Relaxed structures from a DFT study of the aqueous cleavage of the Si-O bond of Si(C(CH3)3)(CH3)2-OSiH3 (a cluster model of a silylated oxide or low-k film) by water (helped by H3PO4); 3 further explicit waters

They can include metastable forms and fragments. Learned potentials proposed many of the starting structures.

The reactants' complex (6 C, 29 H, 9 O, 1 P and 2 Si atoms, singlet), relaxed in B3LYP-D4 in a continuum of water:
47
pbc="F F F"
C 0.9 2.811 1.519
C 1.928 2.289 0.496
C 2.251 3.402 -0.521
C 3.215 1.879 1.237
Si 1.22 0.799 -0.43
C 2.485 0.01 -1.55
C -0.33 1.233 -1.367
O 0.778 -0.343 0.735
Si 1.339 -1.804 1.266
O -0.533 -2.457 -2.537
O -3.168 -0.583 -0.043
P -3.158 -2.156 -0.155
O -1.659 -2.619 -0.225
O -3.684 -2.757 1.193
O -4.003 -2.58 -1.301
O -1.619 0.296 1.884
O -2.444 -1.903 3.291
O -2.929 -2.375 -3.808
H 0.669 2.055 2.287
H -0.047 3.105 1.039
H 1.299 3.7 2.039
H 2.684 4.277 -0.003
H 2.983 3.071 -1.276
H 1.349 3.746 -1.052
H 3.627 2.74 1.793
H 3.996 1.53 0.542
H 3.029 1.074 1.966
H 2.826 0.735 -2.307
H 2.06 -0.857 -2.081
H 3.371 -0.332 -0.99
H -0.096 1.919 -2.197
H -1.074 1.721 -0.719
H -0.789 0.327 -1.792
H 0.406 -2.294 2.303
H 1.421 -2.773 0.149
H 2.691 -1.641 1.856
H -0.014 -1.652 -2.688
H -1.331 -2.373 -3.122
H -2.59 -0.191 0.686
H -1.184 -2.502 -1.123
H -3.192 -2.463 2.041
H -0.708 0.147 1.535
H -1.659 1.227 2.151
H -1.661 -2.445 3.48
H -2.086 -1.058 2.926
H -3.17 -1.515 -4.186
H -3.4 -2.417 -2.94

The products' complex (6 C, 29 H, 9 O, 1 P and 2 Si atoms, singlet), relaxed in B3LYP-D4 in a continuum of water:
47
pbc="F F F"
C 0.057 1.889 1.323
C -0.84 1.189 2.362
C 0.045 0.552 3.45
C -1.782 2.223 3.01
Si -1.875 -0.148 1.502
C -2.696 -1.294 2.717
C -3.1 0.593 0.308
O 2.998 1.027 -3.967
Si 3.167 1.696 -5.473
O -0.831 -1.143 0.618
O 0.37 -0.548 -1.803
P 1.312 -1.698 -2.338
O 2.401 -1.965 -1.24
O 0.38 -2.944 -2.467
O 1.97 -1.391 -3.636
O 1.365 1.8 -1.929
O -1.075 -3.613 -0.46
O 1.611 -2.189 1.209
H 0.637 2.698 1.803
H -0.529 2.342 0.506
H 0.779 1.189 0.872
H 0.681 1.322 3.923
H -0.556 0.085 4.246
H 0.714 -0.219 3.036
H -2.464 1.757 3.741
H -2.397 2.746 2.26
H -1.194 2.988 3.549
H -3.319 -2.035 2.19
H -3.346 -0.732 3.408
H -1.95 -1.837 3.319
H -3.627 -0.204 -0.243
H -2.601 1.245 -0.427
H -3.854 1.196 0.839
H 1.873 1.712 -6.201
H 3.641 3.082 -5.263
H 4.158 0.941 -6.281
H 2.649 0.093 -3.886
H -0.471 -0.795 -0.227
H 0.773 0.401 -1.811
H 2.093 -2.049 -0.269
H -0.176 -3.23 -1.65
H 1.861 2.029 -1.127
H 2.04 1.675 -2.641
H -1.088 -2.77 0.06
H -0.632 -4.26 0.111
H 2.12 -1.617 1.804
H 0.707 -1.788 1.171
